Calculated properties

Crystal  Space group  Case  Method  Remark  Phonon heat conductivity at a temperature of 200 K [W/mK]  Phonon heat conductivity at a temperature of 400 K [W/mK]  Phonon heat conductivity at a temperature of 600 K [W/mK]
diamond (carbon)  -  Fe_i center, defects of charge +2 at 1 × 10²⁰ cm⁻³, no scattering by free electrons or holes  HSE06 (partly with r²SCAN force constants) + T-matrix and Boltzmann transport  the same calculation in r2SCAN missed its lab check on dopants that give free carriers; from a small supercell, whose images affect the defect strongly  441  318  314
wurtzite AlN  P63mc  interstitial Pt, neutral, 1e20 defects/cm³, averaged over directions  HSE06 (partly with r²SCAN force constants) + T-matrix and Boltzmann transport  the same calculation in r2SCAN missed its lab check  88.3  68.0  54.7
β-gallia  C2/m  Pd_Ga center, octahedrally coordinated Ga site, q = +1, defect density 1e20 cm⁻³, without phonon-carrier scattering, orientation-averaged  r²SCAN + T-matrix and Boltzmann transport  this method missed its lab check on dopants that give free carriers; the defect's scattering is probably a little low  29.1  12.9  8.37
zincblende gallium(III) phosphide  -  Cl_P center, neutral, Cl relaxed off-center, defect concentration 1 × 10²⁰ cm⁻³  HSE06 (partly with r²SCAN force constants) + T-matrix and Boltzmann transport  the same calculation in r2SCAN missed its lab check; rough, as an atom is too loosely held to be harmonic  32.2  19.6  14.8